Computed values

With DFT (r2SCAN), we obtain for a dilute Co solute in η-AuSn4 (Ccce) (remark: it replaces Au) a heat of solution at saturation of 0.00 eV and a change of volume of -15.1 Å³ per solute atom.

With DFT (r2SCAN), we obtain for a dilute Cr solute in LaIrIn2 (Cmcm) (remark: it replaces In) a heat of solution at saturation of 0.46 eV, a change of volume of -4.7 Å³ per solute atom and a solute moment of 3.6 μB.

Calculations on a dilute Mn impurity in TiFeP (Pnma) with DFT (r2SCAN) (remark: it replaces Fe) yield a heat of solution at saturation of -0.03 eV, a change of volume of 1.2 Å³ per solute atom and a solute moment of 2.4 μB.

With r²SCAN+rVV10, we obtain for a dilute Mn solute in TlEuS2 (R-3m) (remark: it replaces Eu) a heat of solution at saturation of 0.18 eV, a change of volume of -20.2 Å³ per solute atom and a solute moment of 3.2 μB.

Calculations on a dilute Cu solute in Ti7VN8 (Fm-3m) with DFT (r2SCAN) (remark: it replaces Ti) yield a heat of solution at saturation of 1.51 eV and a change of volume of -0.4 Å³ per solute atom.

With DFT (r2SCAN), we obtain for a dilute Si impurity in Ti3AlC (Pm-3m) (remark: it replaces Al) a heat of solution at saturation of 1.04 eV, a change of volume of -3.2 Å³ per solute atom and a strongest binding with a neighbouring vacancy of 0.41 eV.

Calculations on a dilute Cu impurity in IrSn4 (P3_121) with DFT (r2SCAN) (remark: it replaces Sn) yield a heat of solution at saturation of 0.33 eV and a change of volume of -6.9 Å³ per solute atom.

Calculations on a dilute Te impurity in beta-dimolybdenum nitride with DFT (r2SCAN) (remark: it replaces Mo) yield a heat of solution at saturation of 3.89 eV and a change of volume of 11.3 Å³ per solute atom.

Calculations on a dilute Zn impurity in Bi8Se9 (R-3m) with r²SCAN+rVV10 (remark: it replaces Bi) yield a heat of solution at saturation of 0.51 eV and a change of volume of -12.6 Å³ per solute atom.

Calculations on a dilute Cu solute in AlB2-type YB2 (P6/mmm) with DFT (r2SCAN) (remark: it replaces B) yield a heat of solution at saturation of 1.59 eV, a change of volume of 9.4 Å³ per solute atom and a strongest binding with a neighbouring vacancy of 0.71 eV.

Calculations on a dilute Zr impurity in La4Rh3 (I-43d) with DFT (r2SCAN) (remark: it replaces La) yield a heat of solution at saturation of 0.46 eV and a change of volume of -5.5 Å³ per solute atom.

Calculations on a dilute Si solute in TiW7 (Im-3m) with DFT (r2SCAN) (remark: it replaces W) yield a heat of solution at saturation of 1.93 eV and a change of volume of -2.4 Å³ per solute atom.